the gas-phase dissociative ionization e⁻ + BeF2 → BeF + F⁺ + 2 e⁻; PBE0-D3(BJ)//ωB97X-D3(BJ) (remark: not checked against measurements); thermochemical threshold energy at 0 K: 24.34 eV
Mo(CO)₂⁺ + PF₃ + 2e⁻ channel in electron ionization of gas-phase Mo(CO)₂(PF₃); PBE0-D3(BJ)//ωB97X-D3(BJ) (remark: not checked against measurements); thermochemical threshold energy at 0 K: 9.57 eV
gas-phase dissociative electron attachment e⁻ + AuCl(CNMe) → AuCl + CNMe⁻ (as loosely held pieces), CNMe: methyl isocyanide; ωB97M-V//ωB97X-D3(BJ) (remark: not checked against measurements); thermochemical threshold energy at 0 K: 2.91 eV
gas-phase dissociative electron attachment e⁻ + TeH(NEtMe) → Te(NEtMe) + H⁻; B2GP-PLYP-D3(BJ)//ωB97X-D3(BJ) (remark: not checked against measurements); thermochemical threshold energy at 0 K: 1.89 eV
ionizing collision of an electron with a free SiClBr$_{2}$ molecule producing SiClBr + Br⁺ + 2e; ωB97M-V//ωB97X-D3(BJ) (remark: not checked against measurements); thermochemical threshold energy at 0 K: 13.68 eV
gas-phase dissociative ionization e⁻ + Sn(O)Me2 → SnMe2 + O⁺ + 2 e⁻; PBE0-D3(BJ)//ωB97X-D3(BJ) (remark: not checked against measurements); thermochemical threshold energy at 0 K: 17.37 eV
the gas-phase dissociative ionization e⁻ + SiCl2BrI → SiCl2Br + I⁺ + 2 e⁻; B2GP-PLYP-D3(BJ)//ωB97X-D3(BJ) (remark: not checked against measurements); thermochemical threshold energy at 0 K: 13.30 eV
the gas-phase dissociative electron attachment e⁻ + GaCl2(NEt2) → GaCl2 + NEt2⁻; ωB97M-V//ωB97X-D3(BJ) (remark: not checked against measurements); thermochemical threshold energy at 0 K: 2.45 eV
gas-phase dissociative ionization e⁻ + BMe2(StBu) → BMe2⁺ + StBu + 2 e⁻; B2GP-PLYP-D3(BJ)//ωB97X-D3(BJ) (remark: not checked against measurements); thermochemical threshold energy at 0 K: 10.44 eV
gas-phase dissociative electron attachment e⁻ + WCl5(OiPr) → WCl4(OiPr) + Cl⁻; B2GP-PLYP-D3(BJ)//ωB97X-D3(BJ) (remark: not checked against measurements); thermochemical threshold energy at 0 K: -1.00 eV
gas-phase dissociative electron attachment e⁻ + Mo(NtBu)2(NH2) → Mo(NtBu)2⁻ + NH2; PBE0-D3(BJ)//ωB97X-D3(BJ) (remark: not checked against measurements); thermochemical threshold energy at 0 K: 2.67 eV
dissociative ionization of gas-phase IrH$_{2}$F$_{2}$ by electron impact to give IrH$_{2}$F⁺ + F + 2e⁻; ωB97M-V//ωB97X-D3(BJ) (remark: not checked against measurements); thermochemical threshold energy at 0 K: 13.61 eV
dissociative electron attachment to gas-phase HfCl$_{2}$(NH$_{3}$) yielding HfCl(NH$_{3}$)⁻ + Cl; ωB97M-V//ωB97X-D3(BJ) (remark: not checked against measurements; spin-contaminated; a ground state's spin is unsure); thermochemical threshold energy at 0 K: 4.86 eV
gas-phase dissociative ionization e⁻ + MoCp2(OH) → MoCp2⁺ + OH + 2 e⁻; ωB97M-V//ωB97X-D3(BJ) (remark: not checked against measurements); thermochemical threshold energy at 0 K: 8.99 eV
gas-phase dissociative ionization e⁻ + SiMe(OMe) → Si(OMe) + CH3⁺ + 2 e⁻; ωB97M-V//ωB97X-D3(BJ) (remark: not checked against measurements); thermochemical threshold energy at 0 K: 12.96 eV
gas-phase dissociative ionization e⁻ + Ir(C4H6) → Ir + 1,3-C4H6⁺ + 2 e⁻, ligand: butadiene; r2SCAN-D4//ωB97X-D3(BJ) (remark: not checked against measurements; includes a large, rough spin-orbit shift); thermochemical threshold energy at 0 K: 11.14 eV
the gas-phase dissociative ionization e⁻ + ScCl → Sc + Cl⁺ + 2 e⁻; r2SCAN-D4//ωB97X-D3(BJ) (remark: not checked against measurements; a ground state's spin is unsure); thermochemical threshold energy at 0 K: 17.98 eV
process e⁻ + GeCl$_{2}$(OH) → GeCl$_{2}$ + OH⁻ (dissociative attachment, gas phase); B2GP-PLYP-D3(BJ)//ωB97X-D3(BJ) (remark: not checked against measurements); thermochemical threshold energy at 0 K: 0.47 eV
the gas-phase dissociative ionization e⁻ + BiPh → Bi + Ph⁺ + 2 e⁻; ωB97M-V//ωB97X-D3(BJ) (remark: not checked against measurements); thermochemical threshold energy at 0 K: 10.40 eV
reaction MgCl(OH)(g) + e⁻ → Mg(OH)(g) + Cl⁻(g); ωB97M-V//ωB97X-D3(BJ) (remark: not checked against measurements); thermochemical threshold energy at 0 K: 1.29 eV
gas-phase dissociative ionization e⁻ + SiI(NMe2) → SiI⁺ + NMe2 + 2 e⁻; CCSD(T)//ωB97X-D3(BJ) (remark: not checked against measurements); thermochemical threshold energy at 0 K: 11.12 eV
process e⁻ + SiH$_{3}$OO → O$_{2}$ + SiH$_{3}$⁻ (dissociative attachment, gas phase), parent molecule: silylperoxyl radical; B2GP-PLYP-D3(BJ)//ωB97X-D3(BJ) (remark: not checked against measurements); thermochemical threshold energy at 0 K: 0.73 eV
reaction GaO$_{2}$(g) + e⁻ → GaO(g) + O⁻(g); B2GP-PLYP-D3(BJ)//ωB97X-D3(BJ) (remark: not checked against measurements); thermochemical threshold energy at 0 K: 1.80 eV
process WCl$_{5}$(SH)(g) + e⁻ → WCl$_{4}$(SH)⁺(g, rearranged) + Cl(g) + 2e⁻; B2GP-PLYP-D3(BJ)//ωB97X-D3(BJ) (remark: not checked against measurements); thermochemical threshold energy at 0 K: 9.73 eV